PBEsol on HSE06 geometries predicts that the point defect Cu_Ti in rutile (titania) (charge -1, spin 1, about D2h symmetry, nucleus: Ti with 6 O at 1.92 to 2.00 Å, 3.54 Å from the atom with the most spin, mean of 4 alike) (remark: not checked against measurements) has a CQ(⁴⁷Ti) of -17.7 MHz.